Computed values

tetragonal GaRh2Sc [P4/mmm, #123] was studied in r2SCAN, where its formation energy per atom equals -1.01 eV/atom. Within r2SCAN, La2Zn3Ga [Fmmm] is found to have a width of the hyperbolic frequency range of 0.00 eV and an absorptive part ε_2 of the interband dielectric function averaged from 800 to 2500 nm of 32. monoclinic HgO4Tl8 [C2/m, #12] was studied in r2SCAN+rVV10, where its computed band gap equals 0.00 eV. monoclinic AlCl6NS2 [P21/m, #11] was studied in r2SCAN+rVV10, where its formation energy relative to the convex hull equals 58 meV atom⁻¹, its cohesive energy per atom equals 3.10 eV/atom and its density equals 2.12 g/cc. monoclinic C5Ni3Sc4 [C2/m, #12] was studied in r2SCAN, where its lightness (L*) equals 71, its a* coordinate in CIELAB color space equals 2, its b* (CIELAB color) equals 4 and its CIE 1976 a,b chroma equals 4. Within r2SCAN shifted to the HSE06 gap, CaUO4 [R-3m] is found to have a direct absorption edge (α = 1 μm⁻¹) of 4.13 eV, a computed optical absorption onset relative to E_g of 0.33 eV, a direct absorption edge (α = 10 μm⁻¹) of 4.15 eV, an α at 589 nm (direct transitions only) of 0.00 per μm and an ideal solar cell efficiency for a 0.5 μm thick absorber with direct absorption only of 0.0 %. Hf5TaC4 [C2/m] was studied in r2SCAN, where its 400–700 nm absorption cross section per volume of a sphere in water in the small-particle limit equals 17 μm²/μm³ and its 700–1350 nm absorption cross section per volume of a sphere in water in the small-particle limit equals 6.4 μm²/μm³. Within r2SCAN, orthorhombic Ca3Si4Zn4 [Immm, #71] is found to have an interband ε_2 at 0.5 eV of 16, an interband ε_2 at 0.75 eV of 14, an interband ε_2 at 1 eV of 13, an interband ε_2 at 1.25 eV of 12, an interband ε_2 at 1.5 eV of 7.3 and an interband ε_2 at 2 eV of 14.